First-principles data

K$_{3}$NaAg$_{2}$SbBi [Pm, monoclinic]; HSEsol (remark: doubtful: it includes the strain energy of another functional's geometry); mixing energy relative to Na$_{4}$Ag$_{2}$SbBi and K$_{4}$Ag$_{2}$SbBi in the Amm2 structure 12.57 meV/atom